First-principles data

ZrOs [Pm-3m], Co substituting for Os, 12.5% Co by r2SCAN meta-GGA (remark: doubtful) → density of states within about 0.4 eV of the Fermi level 0.253 states/eV per atom
trigonal Hf<sub>2</sub>TiSe<sub>4</sub>Te<sub>2</sub> [P3m1] by GGA-PBE (remark: doubtful) → density of states within about 0.4 eV of the Fermi level 0.227 states/eV per atom
tetragonal SrAl<sub>4</sub> [I4/mmm], substitutional Y on the Sr site, substituted fraction x = 1/5 by AM05 → density of states within about 0.4 eV of the Fermi level 0.370 states/eV per atom
L21-TiNi<sub>2</sub>Al by r2SCAN meta-GGA → density of states within about 0.4 eV of the Fermi level 0.749 states/eV per atom
trigonal TaNbCN [P3m1], neutral N antisite on the C site, 36-atom host supercell by r2SCAN meta-GGA → density of states within about 0.4 eV of the Fermi level 0.472 states/eV per atom
tetragonal Co<sub>3</sub>Pt<sub>2</sub>Cu<sub>3</sub> [P4mm] by GGA-PBE → density of states within about 0.4 eV of the Fermi level 0.856 states/eV per atom, spin polarisation near the Fermi level -52.25 %, largest spin moment on one atom 1.731 μB
Fe3Ni [Fm-3m], Ag substituting for Ni, 1 in 8 by GGA-PBEsol → density of states within about 0.4 eV of the Fermi level 1.015 states/eV per atom, spin polarisation near the Fermi level -52.55 %, net spin moment of the cell 68.07 μB, largest spin moment on one atom 2.708 μB
rutile RuO<sub>2</sub>, substitutional F on the O site, substituted fraction x = 1/16 by GGA-PBEsol → density of states within about 0.4 eV of the Fermi level 0.621 states/eV per atom
L21 Co<sub>2</sub>CrSi, neutral Co vacancy, 32-atom host supercell by DFT-LDA → density of states within about 0.4 eV of the Fermi level 0.838 states/eV per atom, spin polarisation near the Fermi level 58.07 %, net spin moment of the cell 28.99 μB, largest spin moment on one atom 1.902 μB
rhombohedral TiNbH<sub>4</sub> [R-3m], neutral Nb antisite on the Ti site, 24-atom host supercell by WC → density of states within about 0.4 eV of the Fermi level 0.358 states/eV per atom
wilkmanite (Ni<sub>3</sub>Se<sub>4</sub>), substitutional S on the Se site (5-fold site), 25% S doping by DFT-LDA → density of states within about 0.4 eV of the Fermi level 0.645 states/eV per atom
tetragonal Na<sub>8</sub>IrPtO<sub>8</sub> [P4/m] by GGA-PBEsol (remark: doubtful: a missing or small moment may come from starting with too little spin, or none) → density of states within about 0.4 eV of the Fermi level 0.766 states/eV per atom, energy of mixing from Na4IrO4 and Na4PtO4 in the I4/m structure -8.129 meV/atom
orthorhombic FeCoB<sub>2</sub> [Pmn2<sub>1</sub>], neutral Fe vacancy, 32-atom host supercell by GGA-PBEsol → density of states within about 0.4 eV of the Fermi level 0.655 states/eV per atom, spin polarisation near the Fermi level -39.60 %, net spin moment of the cell 6.029 μB, largest spin moment on one atom 1.268 μB
Cd2SSe [R-3m], Cl substituting for S, 14.3% Cl by PBE+D3 → density of states within about 0.4 eV of the Fermi level 0.076 states/eV per atom
Si3C2Ge [I-4m2], P substituting for Ge, 1 in 5 by GGA-PBEsol → density of states within about 0.4 eV of the Fermi level 0.161 states/eV per atom
trigonal Mn<sub>3</sub>SeTe<sub>2</sub> [P-3m1], neutral Mn vacancy (next to 3 Se and 3 Te), 24-atom host supercell by GGA-PBEsol → density of states within about 0.4 eV of the Fermi level 0.642 states/eV per atom, spin polarisation near the Fermi level -22.78 %, net spin moment of the cell 47.07 μB, largest spin moment on one atom 3.956 μB
VCo4Ni3Si4 [Pm] by DFT-LDA → density of states within about 0.4 eV of the Fermi level 0.818 states/eV per atom
WSiGe [Pmmn] by GGA-PBEsol → density of states within about 0.4 eV of the Fermi level 0.204 states/eV per atom
TiCoNiAl [P4mm] by PW91 → density of states within about 0.4 eV of the Fermi level 0.791 states/eV per atom, spin polarisation near the Fermi level 5.85 %, largest spin moment on one atom 0.741 μB
tetragonal Pd<sub>5</sub>CdAs [P4/mmm], substitutional Zn on the Pd site (12-fold site), 20% Zn doping by LAK → density of states within about 0.4 eV of the Fermi level 0.365 states/eV per atom
ε-HfH2 [I4/mmm] by r2SCAN meta-GGA → density of states within about 0.4 eV of the Fermi level 0.183 states/eV per atom
tetragonal BaCuGaP<sub>2</sub> [I-4m2], neutral Ga antisite on the Cu site, 25-atom host supercell by GGA-PBEsol (remark: doubtful) → density of states within about 0.4 eV of the Fermi level 0.206 states/eV per atom
trigonal In<sub>2</sub>AlN<sub>2</sub>P [P3m1] by DFT-LDA → density of states within about 0.4 eV of the Fermi level 0.069 states/eV per atom
HfZr2TiN4 [P2/m] by GGA-PBEsol → density of states within about 0.4 eV of the Fermi level 0.349 states/eV per atom